ZrMg2SiO6 (space group R3, rhombohedral); r2SCAN meta-GGA; density 4.427 g/cm³; mean distance to the nearest neighbour 1.875 Å; lattice constant a 5.069 Å; lattice constant c 13.35 Å; mean distance from the Zr site to its 6 nearest neighbours 2.119 Å
tin germanide (SnGe) (space group F-43m, cubic); r2SCAN meta-GGA; density 5.521 g/cm³; mean distance to the nearest neighbour 2.654 Å; lattice constant a 6.129 Å; shortest distance from Sn to another atom 2.654 Å
Sr2MnTeO6 (space group C2/m); DFT (PBEsol); density 5.867 g/cm³; mean distance to the nearest neighbour 2.074 Å; lattice constant a 9.781 Å; lattice constant b 5.641 Å; lattice constant c 5.712 Å; β of the conventional cell 125.4 °
cadmium zinc selenide (Cd5ZnSe6) (space group P-3m1, trigonal); DFT (PBEsol); density 7.079 g/cm³; mean distance to the nearest neighbour 2.769 Å; lattice constant a 3.926 Å; lattice constant c 19.35 Å; mean distance from the Zn site to its 6 nearest neighbours 2.682 Å
titanium digermanide (space group P6/mmm, hexagonal); DFT (PBE); density 6.362 g/cm³; mean distance to the nearest neighbour 2.671 Å; lattice constant a 4.668 Å; lattice constant c 2.671 Å; shortest distance from Ti to another atom 2.671 Å; vs observed: TiGe2 (TiSi2 type, Fddd): density 6.69 g/cm³ (X-ray)
mercury manganese sulfide (HgMnS2) (space group P3m1, trigonal); DFT (PBE); density 5.396 g/cm³; mean distance to the nearest neighbour 2.485 Å; lattice constant a 4.127 Å; lattice constant c 13.34 Å; mean distance from the Hg site to its 4 nearest neighbours 2.581 Å
niobium molybdenum sulfide (NbMoS4) (space group P2/m, monoclinic); PBE+D3(BJ); density 4.894 g/cm³; mean distance to the nearest neighbour 2.431 Å; lattice constant a 5.588 Å; lattice constant b 3.231 Å; lattice constant c 6.254 Å; β of the conventional cell 107.6 °
Ru-Pt-Cu-Al compound Ru2PtCuAl2 (space group P4/mmm, tetragonal); DFT (PBE); density 10.39 g/cm³; mean distance to the nearest neighbour 2.583 Å; lattice constant a 3.040 Å; lattice constant c 8.905 Å; mean distance from the Pt site to its 8 nearest neighbours 2.689 Å
In2PAs (space group P-4m2); DFT (PBE); density 4.973 g/cm³; mean distance to the nearest neighbour 2.615 Å; lattice constant a 4.294 Å; lattice constant c 6.076 Å; shortest distance from In to another atom 2.600 Å
YAlO3 (space group Pnma); DFT (PBEsol); density 5.373 g/cm³; mean distance to the nearest neighbour 1.970 Å; lattice constant a 5.329 Å; lattice constant b 7.364 Å; lattice constant c 5.163 Å; shortest distance from Al to another atom 1.899 Å; vs observed: density 5.35 g/cm³ (orthorhombic perovskite), a = 3.68 Å (perovskite, cubic or pseudocubic cell, on the paper's own axes)
Ta3Nb4N7 (space group I4/mmm), I4/mmm order with 19% unlike pairs; DFT (PBE); density 11.10 g/cm³; mean distance to the nearest neighbour 2.192 Å; lattice constant a 3.109 Å; lattice constant c 31.33 Å
tin monocarbide (space group P6_3mc, hexagonal); DFT (PBEsol); density 6.844 g/cm³; mean distance to the nearest neighbour 2.175 Å; lattice constant a 3.552 Å; lattice constant c 11.61 Å; mean distance from the Sn site to its 4 nearest neighbours 2.176 Å